Calculated properties

In3B2PAs4 in Imm2, (010) facet, 7.6 Å thin film | r²SCAN | surface energy: 0.52 J/m2
ScAlN2 in Pm, neutral Vac_Al defect (site 3 of 4), 32 atoms per supercell, pure elements as reference | GGA-PBEsol (remark: doubtful: the cell, or its vacuum, may be too small for this result) | defect formation energy: 8.23 eV
Ag2Au6Ga2Sb in Cm | HSE | atomic volume: 18.1 Å3/atom
MnRhSb in F-43m, (110) facet, 4.2 Å thin film | SevenNet-0 (machine-learned potential) | surface energy: 1.33 J/m2
BaAg2AlSe4 in I222, neutral Ag-on-Al antisite, 32-atom cell, from the pure elements | r²SCAN+D3(BJ)-ATM | defect formation energy: 3.84 eV
Ta4W5 in P-3m1, (10-10) surface, 15.7 Å film | PET-OMAD-S (machine-learned potential) | surface energy: 3.40 J/m2
Cu4Zn8Sn in C2/m, Hg_Zn defect (14-fold site), substitution level 1/16 | r²SCAN | a-axis length: 10.06 Å | cell length b: 8.672 Å | cell parameter along the c axis: 5.045 Å | average of the 14 shortest interatomic distances from the doping site: 2.910 Å | relative change in volume per atom: 2.013 %
SrZnOTe in P63mc, (11-20) surface, 4.2 Å film | r²SCAN+D4 | surface energy: 0.52 J/m2
CuAgSn2Zn2Mn2Se8 in C2 | GGA-PBEsol | avg. distance from Cu to its 4 NNs: 2.390 Å | avg. distance from Ag to its 4 NNs: 2.591 Å
chalcopyrite ZnSnAs2, Cu_Zn defect, substitution level 1/8 | GGA-PBEsol | substitutional energy: 0.72 eV
MnHfF6 in R-3 | PBEsol+DMFT | largest long-lived d-shell local moment in the paramagnetic state: 4.914 μ_B | maximum instantaneous local moment of a d shell: 4.923 μ_B
Nb3Te in Pm-3n | GGA-PBEsol | electronic DOS in a window of about ±0.4 eV centered on the Fermi energy: 0.522 states/eV per atom
Hf2Ti4In2C in I4/mmm, (101) facet, 14.7 Å thin film | HSE (remark: doubtful: it includes the strain energy of another functional's geometry) | surface energy: 1.72 J/m2
Cd6S4SeTe in P3m1, Ga_Cd defect (site 5 of 6), substitution level 1/18 | GGA-PBEsol | calculated E_gap (HOMO-LUMO): 0.000 eV
Rh3CuZn2 in Cmmm | r²SCAN | enthalpy of formation: -0.23 eV/atom
Ti2ZnO in P21/m, neutral Vac_Zn defect, 32-atom host supercell | r²SCAN | electronic DOS in a window of about ±0.4 eV centered on the Fermi energy: 0.703 states/eV per atom